Computed values

Task: estimate the r²SCAN with HSE06 band edges result for Ga₂AsSb(110) covered by Fe (remark: this method failed a lab check: a barrier's change between two contacts on one III–V crystal; this method failed a lab check: a barrier's change between two nitrides or other such compounds on Si or Ge).
Answer: electron barrier 0.06 eV and hole barrier 0.35 eV